First-principles data

NbWSe2Te2 [P3m1]; vdW-DF; formation energy per atom: -0.37 eV atom⁻¹
cubic perovskite KTaO3, -2.4% uniaxial strain along [001]; PBEsol0; theoretical band gap E_g: 4.21 eV [measured: KTaO3 (Pm-3m): band gap = 3.5 eV (n-type)]
Heusler TiCu2In [Fm-3m]; DFT-PBEsol; density of states N(E) averaged over approximately E_F ± 0.2 eV: 0.482 states/eV per atom; average Fermi velocity: 4.435 10⁵ m/s; shear modulus (VRH average): 52.12 GPa; VRH-averaged elastic modulus E: 138.6 GPa; elastic stiffness constant C11: 164.9 GPa; elastic stiffness constant C12: 120.7 GPa
CaLaS2F [P4/nmm]; DFT-HSE06; theoretical band gap E_g: 0.93 eV
Mg2GaSn [I4/mmm]; WC; theoretical band gap E_g: 0.00 eV
ordered Hg0.25Zn0.5Cd0.25S0.25Se0.75 [Cm]; DFT-HSE06; mean bond length at the Zn site for 4-fold coordination: 2.457 Å; mean bond length at the Cd site for 4-fold coordination: 2.612 Å
Ca3AlO [Pm-3m], +1% uniaxial strain along [110]; AM05 (remark: doubtful: the k-mesh, or the interpolation on it, may be too coarse); volume per atom: 22.3 Å3/atom
Cu4Ag4Ge [I4/mmm]; DFT (LDA) (remark: doubtful: it includes the strain energy of another functional's geometry); mixing energy relative to Cu8Ge and Ag8Ge in the I4/mmm structure: 104.3 meV per atom
hexagonal WN [P-6m2], +1.8% shear strain between [1-100] and [11-20]; rMS-RPBEl; theoretical band gap E_g: 0.00 eV
VPd2Au [P4/mmm], +0.75% uniaxial strain along [100]; HISS+SOC; volume per atom: 15.1 Å3/atom
MnAsSe4 [P-1]; r2SCAN+rVV10; density of states N(E) averaged over approximately E_F ± 0.4 eV: 0.302 states/eV per atom; DOS spin polarization near E_F: 10.73 %; maximum spin magnetic moment on a single atom: 3.152 Bohr magnetons
K2NaTa3O9 [P-3m1]; HISS+SOC; electron effective mass m*: 0.41 mₑ